| formula | symmetry | case | method | result |
|---|---|---|---|---|
| VWSi4 | C2/m | - | WC | near-Fermi-level density of states (DOS, window half-width ≈ 0.2 eV) 0.334 states/eV per atom |
| cubic ZrZn3 | Pm-3m | on the lattice of ZrHg3 | DFT (PBEsol) | near-Fermi-level density of states (DOS, window half-width ≈ 0.2 eV) 0.833 states/eV per atom; mean Fermi speed 3.741 10⁵ m/s; Voigt–Reuss–Hill shear modulus 20.87 GPa; Hill-averaged Young's modulus 48.39 GPa; single-crystal elastic constant C11 39.50 GPa; single-crystal elastic constant C12 15.75 GPa |
| δ2-molybdenum mononitride | - | - | PW91 | near-Fermi-level density of states (DOS, window half-width ≈ 0.2 eV) 0.487 states/eV per atom; mean Fermi speed 6.718 10⁵ m/s |
| orthorhombic Fe2CoPdNi4 | Pmmm | -2.25% uniaxial strain along [010] | DFT (PBE) | near-Fermi-level density of states (DOS, window half-width ≈ 0.2 eV) 0.706 states/eV per atom; spin polarization near EF -58.90 %; largest on-site spin moment 2.848 Bohr magnetons |